[BEEF-vdW] FePt₆In (No. 123): volume = 16 Å3/atom
[GGA-PBEsol] La₂PtGa₁₀ (No. 139): N(E) within ~0.4 eV of EF = 0.272 states/eV per atom
[vdW-DF-C09] RuAg2Cu3 (P3m1), +2.4% biaxial strain in the (0001) plane (remark: doubtful): largest atomic spin magnetic moment = 0.554 μB
[MACE-MPA-0 (machine-learned potential)] SrCu₄Ge₃ (No. 123): ΔHf = -0.2 eV per atom
[optPBE-vdW] NaAgTa₂N₄ (No. 5), C2 order (remark: doubtful: it includes the strain energy of another functional's geometry): E − E(I4̄ ordering) = 3.057 meV/atom
[HSE06] Ge₃Bi₂Te₆ (No. 160), -0.75% uniaxial strain along [11-20]: N(E) within ~0.4 eV of EF = 0.182 states/eV per atom
[LDA] AuS₂TaO₇ (No. 63) (remark: doubtful: it includes the strain energy of another functional's geometry): ΔHf = -1.7 eV per atom
[DD-RSH-CAM] Ba₂CaMoO₆ (No. 12): calculated direct band gap = 4.643 eV
[r²SCAN+rVV10] PtS₂O₈ (No. 12) (remark: doubtful: two programs disagree under rev-vdW-DF2): unit-cell parameter b = 6.494 angstrom
[TASK] Zr₂GeAs₃ (No. 115): N(E) within ~0.2 eV of EF = 0.282 states/eV per atom
[G0W0+BSE] SnH₄ (No. 15): lowest direct exciton binding energy = 1.014 eV, lowest dipole-allowed exciton energy = 6.998 eV, index of refraction n at a wavelength of 589 nm accounting for electron-hole attraction = 1.759
[r²SCAN] YAgCuPb (No. 216): volume = 21 Å3/atom
[GGA-PBEsol] AlBN₂ (No. 160), on the lattice of GaBN2: lowest optical-branch frequency at the BZ center (negative for an imaginary mode) = 301.5 cm^-1
[r²SCAN] ZrTiPd₂Si₄ (No. 6), +1.5% biaxial strain in the (001) plane, other dimensions held: mean NN distance = 2.508 angstrom, shortest bond length from Ti to its first coordination sphere = 2.535 angstrom, first-shell Ti bond distance (max.) = 2.949 angstrom
[SevenNet-0+D3(BJ) (machine-learned potential)] C10H8ClNO2S (P-1): ΔHf = -0.1 eV per atom
[r²SCAN] MgRh₂CoC (No. 123): N(E) within ~0.2 eV of EF = 0.376 states/eV per atom, spin polarisation in the vicinity of the Fermi level = -57.01 %, isotropic shear modulus μ (Hill approximation) = 101.5 GPa, VRH Young's modulus = 260.1 GPa, c11 = 400.6 GPa, c12 = 121.6 GPa
[HSE06] KAg₃ZnC₆N₆ (No. 149), on the lattice of KAg3CdC6N6: mean NN distance = 1.508 angstrom, mean distance d_avg of the 6 nearest atoms from the Zn site = 2.249 angstrom
[PET-MAD-S 1.6 (machine-learned potential)] V8Cd (I4/mmm): bulk modulus B = 145 GPa
[HSE06] CsAu₂P (No. 141): calculated direct band gap = 2.111 eV
[GGA-PBEsol] TiMnRhGe (F-43m) (remark: without LO-TO splitting): highest optical phonon frequency at Γ = 261 cm^-1
[TM] Co₅Al₆ (No. 71) (remark: doubtful: it includes the strain energy of another functional's geometry): ΔHf = -0.5 eV per atom
[HSE06] Ti₂NbCo₆Ni₃ (No. 160), -1% biaxial strain in the (11-20) plane: volume = 11 Å3/atom
[LDA] Mg₃Y₃PtCu₂ (No. 189), at 8 GPa: volume = 18 Å3/atom
[HISS] Ag2NiGeSe4 (I-4), spins ferromagnetic (remark: doubtful): calculated energy band gap = 1.5 eV
[r²SCAN+SOC] La₂Pd₄Al₃Si (No. 115), +0.8% biaxial strain in the (100) plane: volume = 20 Å3/atom
[GGA-PBEsol] Ni₈CuAu₃ (No. 187): magnetic moment = 0.3 μB per atom
[LDA] Sc₂Rh₄Ag₂B (No. 139) (remark: doubtful: it includes the strain energy of another functional's geometry): ΔHf = -0.6 eV per atom
[GGA-PBEsol] Sn₄SiC₃ (No. 160): N(E) within ~0.2 eV of EF = 0.322 states/eV per atom
[MACE-MPA-0 (machine-learned potential)] Mo₆IrRh (No. 200): ΔHf = -0.1 eV per atom
[SevenNet-0 (machine-learned potential)] Fe₇Co (No. 139): isotropic shear modulus μ (Hill approximation) = 45.80 GPa, VRH Young's modulus = 118.2 GPa, c11 = 235.0 GPa, c12 = -11.00 GPa, c13 = 75.53 GPa, c33 = 107.9 GPa
[r²SCAN] ZrW₂NbC₄ (No. 12) (remark: doubtful: the cells may differ in a second way, such as a distortion that only some of them made, so their differences needn't come from the stated change): mean NN distance = 2.179 angstrom, cell length a = 10.43 angstrom, unit-cell parameter b = 3.149 angstrom, lattice parameter c = 5.528 angstrom, β angle of the conventional unit cell = 99.48 degrees, mean distance d_avg of the 6 nearest atoms from the Nb site = 2.244 angstrom
[r²SCAN+SOC] AuCu₂Sn₄ (No. 12): calculated energy band gap = 0.0 eV